We ran HSE06 hybrid DFT on P on Ga's site in Ga4As3P (P-43m) and found that its double donor level (+2/+1) above Ev is 0.86 eV, its double donor level (+2/+1) below Ec is 0.81 eV, its donor level (+1/0) above Ev is 1.00 eV and its donor level (+1/0) below Ec is 0.67 eV.

When a F_Te center in Cu2In2TeS3 (C2, No. 5) is calculated with r2SCAN with HSE06 band edges (remark: further charges may be stable), the transition level (+1/−1) above Ev is 0.98 eV and the transition level (+1/−1) below Ec is 0.06 eV.

When a Fe_Ca center in CaAgSb (Pnma, No. 62) is calculated with r2SCAN with HSE06 band edges, the acceptor level (0/−1) above Ev is 0.04 eV and the acceptor level (0/−1) below Ec is 0.38 eV.

We ran r2SCAN+rVV10 with HSE06 band edges on a vanadium atom occupying a Cd lattice site in Cd3BeSe4 (P-43m, No. 215) and found that its double donor level (+2/+1) above Ev is 0.08 eV, its double donor level (+2/+1) below Ec is 2.04 eV, its donor level (+1/0) above Ev is 1.38 eV and its donor level (+1/0) below Ec is 0.74 eV.